DFT results

formula	space group	case	method	result
GdZnAsO	P4/nmm, No. 129	(102) facet, terminated by ZnO over As	DFT (r2SCAN)	surface energy 0.74 J/m²
Mg2SiO4	Cmc21	P on Si's site	hybrid DFT (HSE06)	transition level above valence band (+1/-1) 4.64 eV; transition level below conduction band (+1/-1) 2.11 eV